First-principles data

GaPdTlF6 (space group No. 149) by r²SCAN -> field gradient Vzz (F) -8.65 ×10²¹ V/m², field gradient's asymmetry (F) 0.73
CaLaNiZn (space group Amm2) by r²SCAN -> volume 24.4 Å³ per atom
Ag2GaCrF8 (space group Cmmm) by r2SCAN+U -> energy above hull 64 meV/atom, density 4.80 g/cm³
HfTa3Nb (space group Cmcm) by r²SCAN -> formation energy 0.07 eV per atom
Au4Ga3Sn3 (space group P3m1) by r²SCAN -> volume 21.5 Å³ per atom
LaBiCu2O2Se2 (space group P4mm) by HSE -> calculated least direct gap 1.05 eV, calculated band gap with spin-orbit coupling 0.69 eV, calculated least direct gap with spin-orbit coupling 0.74 eV
KTeOF3 (space group P42/n) by r2SCAN shifted to the HSE06 gap -> refractive index at 589 nm (across c) 1.67, refractive index at 589 nm (along c) 1.68
Pd5Ni2 (space group No. 139) by r²SCAN -> nearest neighbours (Ni–Ni) 2.39 Å, nearest neighbours (Ni–Pd) 2.60 Å, nearest neighbours (Pd–Pd) 2.73 Å
FrAgCu2Cl4 (space group I222) by r2SCAN+rVV10 -> hole mass (along b) 1.9 m_e, hole mass (along c) 2.4 m_e, hole mass (along a) 5.5 m_e
Bi2Ti2O7 (bismuth pyrotitanate) (space group No. 46) by r²SCAN -> hole mass (along b) 3.7 m_e, hole mass (along c) 4.0 m_e, hole mass (along a) 4.7 m_e
Cr2MnK2Se6 (space group No. 12) by r2SCAN+rVV10 shifted to the HSE06 gap -> calculated onset above band gap 0.29 eV, onset of direct absorption at 10 per μm 1.47 eV, direct absorption at 589 nm 14 per μm, efficiency of an ideal solar cell 0.5 μm thick by direct absorption 13.3 %
CrW5Ta6 (space group No. 71) by r²SCAN -> net magnetic moment 0.00 μB per atom